DFT results

Calculations on TaPt (Pmma) with TM yield a mean atomic volume of 16.0 Å³/atom. Calculations on NaLiSe (P4/nmm) with DD-r2SCANH yield a calculated minimum vertical band gap of 4.360 eV. Calculations on Hf2Mn3Ir (R-3m) (-2% biaxial strain in the (11-20) plane) with SevenNet-0 (machine-learned potential) (remark: not the ground state; doubtful: it relaxed to a cell whose proportions differ from the given one's by over 8%; without LO-TO splitting) yield a highest optical phonon frequency at Γ of 314 1/cm. With DFT (PBEsol), we obtain for TiGeO4 (I-4m2) (+1.2% biaxial strain in the (001) plane) a calculated bandgap of 2.44 eV. Calculations on V5Ga (Cmmm) (using the V5Si cell parameters) with r2SCAN meta-GGA yield a D(E) averaged from about 0.2 eV below to about 0.2 eV above EF of 1.015 states/eV per atom. With DFT (PBEsol), we obtain for In2Ga2AlAs5 (I-4m2) ((001) plane strained biaxially by +1.6%) (remark: without LO-TO splitting) a highest optical phonon frequency at Γ of 348 1/cm. Calculations on CuZn2Ga (P63/mmc) (using the RhZn2Ga cell parameters) with r2SCAN meta-GGA yield a D(E) averaged from about 0.2 eV below to about 0.2 eV above EF of 0.277 states/eV per atom. Calculations on TiIrGe (F-43m) with DFT (PBEsol) yield a K0 of 176 GPa. With r2SCAN meta-GGA, we obtain for delafossite AgAlO2 (R-3m) (+3% shear strain between [0001] and [11-20]) a static k value of 10.0. With MACE-MPA-0 (machine-learned potential), we obtain for BaSr2La4O9 (R3) a C44 of 11.95 GPa, a highest Γ-point phonon frequency of the simulation cell of 582.5 1/cm, an energy of mixing ΔE_mix (reference states: Ba3La4O9 and Sr3La4O9, both in space group R3) of -0.232 meV per atom, a Voigt-Reuss-Hill Poisson ratio ν_VRH of 0.380, a speed of sound (longitudinal, polycrystalline) of 4.563 km/s and a polycrystalline transverse sound velocity of 2.007 km/s. With r2SCAN meta-GGA, we obtain for antiperovskite Sr3SnO a min. optical phonon freq. at Γ (imag. as negative) of 86.51 1/cm. With BLYP, we obtain for CaSc2ZrO6 (R-3) a CBM effective mass of 1.69 mₑ. With optB86b-vdW, we obtain for CuIn (P6/mmm) a formation energy per atom of 0.01 eV/atom. With HSEsol, we obtain for Ti2NiAu (P4mm) a K0 of 173 GPa. With r2SCAN meta-GGA, we obtain for CsCaP (P4/nmm) ((001) plane strained biaxially by -1%) (remark: without LO-TO splitting) a highest optical phonon frequency at Γ of 249 1/cm. With DFT-LDA, we obtain for K2Ca2BiAs (P4mm) a G_VRH of 10.64 GPa, a Young's modulus (Voigt–Reuss–Hill average) of 27.49 GPa, a C11 of 44.28 GPa, a C12 of 3.96 GPa and a C13 of 16.03 GPa. With DFT (PBEsol), we obtain for CuIn5S4Se4 (P-42m) a mean atomic volume of 25.7 Å³/atom. With DFT (PBEsol), we obtain for Y3Sc5O4 (C2) (remark: without LO-TO splitting) a highest optical phonon frequency at Γ of 466 1/cm. With DFT (PBEsol), we obtain for ordered Ga0.2Al0.8Sb (I-4) a C13 of 39.79 GPa, a C33 of 80.78 GPa, a C44 of 37.46 GPa, a Voigt-Reuss-Hill Poisson ratio ν_VRH of 0.268, a Vickers hardness (empirical model) of 4.440 GPa and a speed of sound (longitudinal, polycrystalline) of 4.540 km/s. With HSE06 hybrid DFT, we obtain for B4 magnesium selenide (remark: doubtful: it includes the strain energy of another functional's geometry) an energy relative to the NiAs-type phase of -25.00 meV per atom. With PBEsol+DMFT, we obtain for WRu3Ge4 (R3) a largest long-lived d-shell local moment in the paramagnetic state of 0.117 Bohr magnetons, a highest instantaneous on-site magnetic moment of the d electrons of 1.480 Bohr magnetons and a quasiparticle mass enhancement factor m*/mb of 1.103. With PBEsol+DMFT, we obtain for D019 WCo3 (under biaxial strain of +3% in the (10-10) plane, other dimensions fixed) a largest long-lived d-shell local moment in the paramagnetic state of 0.292 Bohr magnetons, a highest instantaneous on-site magnetic moment of the d electrons of 1.493 Bohr magnetons and a quasiparticle mass enhancement factor m*/mb of 1.604. Calculations on spinel zinc gallate with SevenNet-0+D3(BJ) (machine-learned potential) yield a mean atomic volume of 10.6 Å³/atom. Calculations on MnZnSn (P4/nmm) (using the MnZnGe cell parameters) with DFT (PBEsol) yield a D(E) averaged from about 0.2 eV below to about 0.2 eV above EF of 0.457 states/eV per atom, a near-EF spin polarization of -18.73 % and a highest spin moment of any atom of 2.022 Bohr magnetons.